- rhombohedral CaLaY2In8 in R3m, rhombohedral: BLYP (remark: doubtful: it includes the strain energy of another functional's geometry) mixing energy relative to CaY3In8 and CaLa3In8 in the R3m structure 7.506 meV atom⁻¹